Computed values

PET-MAD-S 1.6 (machine-learned potential) run on Zr-Zn-Ga compound Zr4ZnGa [P4/mcc], (101) facet, film 6.1 angstroms in thickness finished: E_surf = 1.81 J m⁻²
MACE-MPA-0 (machine-learned potential) run on ordered Sc0.5In0.5N [Pmma], (100) facet, film 11.3 angstroms in thickness finished: E_surf = 1.59 J m⁻²
DFT-HSE06 run on La-Cu-Zn compound La4CuZn [P4/mmm], (110) facet, film 7.9 angstroms in thickness (remark: doubtful: it includes the strain energy of another functional's geometry) finished: E_surf = 0.73 J m⁻²
r2SCAN+SOC run on TiMo3 [Fm-3m], (110) surface, 8.8 Å film finished: E_surf = 2.71 J m⁻²